RPBE-D3(0) on r²SCAN+rVV10 geometries run on one F atom on free-standing graphene with a divacancy whose 4 rim atoms each carry one H (remark: barely checked against measurements) finished: adsorption energy E_ads at the most favourable site (referenced to the free atom, positive means bound) = 2.49 eV, adsorption energy vs ½ F2 at the lowest-energy site = -1.51 eV, ΔE_trap at the deepest site (relative to a pristine-sheet adatom, negative if trapped) = -0.96 eV
r2SCAN run on Ru (P63/mmc, #194), substitutional-interstitial Mn-N pair (Mn on the Ru site), 96-site supercell (remark: not checked against measurements; the functionals find different magnetic states) finished: maximum binding energy among the configurations examined (attraction positive) = 0.556 eV
HSE06-D3(BJ) on r²SCAN+rVV10 geometries run on one Cl atom on free-standing graphene with a divacancy whose 4 rim atoms each carry one H (remark: barely checked against measurements) finished: adsorption energy E_ads at the most favourable site (referenced to the free atom, positive means bound) = 1.29 eV, adsorption energy vs ½ Cl2 at the lowest-energy site = 0.03 eV, ΔE_trap at the deepest site (relative to a pristine-sheet adatom, negative if trapped) = -0.61 eV
r2SCAN run on Nb (Im-3m, #229), H_i-N_i defect pair, 108-site supercell, 3.74 Å apart, sharing 1 host neighbour, H beside 4 Nb, N beside 6 Nb (remark: not checked against measurements; the interaction reaches far, so further shells and periodic images may matter) finished: binding energy (positive for attraction) = 0.040 eV
RPBE on rescaled r²SCAN geometries run on Mo (Im-3m, #229), Ti_Mo–P_Mo defect pair, 108-site supercell, 3.03 Å apart, on lattice sites 3.15 Å apart, sharing 4 host neighbours (remark: the same calculation in r2SCAN missed its lab check on indium's pairs in Cu and Ag) finished: binding energy (positive for attraction) = 0.013 eV
r2SCAN run on Cu (Fm-3m, #225), Rh_Cu–F_Cu defect pair, 108-site supercell, 4.02 Å apart, on lattice sites 3.57 Å apart, sharing no host neighbours (remark: this method missed its lab check on indium's pairs in Cu and Ag) finished: binding energy (positive for attraction) = 0.021 eV